formula	symmetry	system	method	remark	calculated VBM–CBM gap [eV]
tetragonal Al2 Ir1 Ti1(100) surface	I$\bar{4}$m2	film thickness 9.7 Å	DFT-r2SCAN	-	0.0
Ta4Mn	I4/m	(100) surface, 10.8 Å film	DFT-HSE06	-	0.0
tetragonal Ge1 La1 N1 Pd1(100) surface	P4/nmm	film thickness 7.9 Å	DFT-HSE06	-	0.0
ScTiNi	P-62m	(10-10) surface, 9.1 Å film	DFT-HSE06	-	0.0
AuCu5Sn6	R-3	(11-20) surface, 3.6 Å film	DFT-HSE06	-	0.0
tetragonal Ge2 Nd1 Ru2(100) surface	I4/mmm	film thickness 8.4 Å	r2SCAN+rVV10	4f levels left out	0.0
monoclinic ordered In$_{0.5}$Al$_{0.5}$Se	C2/c	-	HSEsol	-	0.9
hexagonal Al3 Cr1 La2	P6$_3$/mmc	-	N12	-	0.0
AgIn3	P-6m2	-	AM05	-	0.0
tetragonal As1 B2 P1(110) surface	I$\bar{4}$2d	film thickness 6.6 Å	HISS	-	1.8
monoclinic Au2 Pd1 Sn4	C2/m	-	DFT-r2SCAN	-	0.0
Rb2AlGaSe3S	P1	-	r2SCAN-L	-	2.9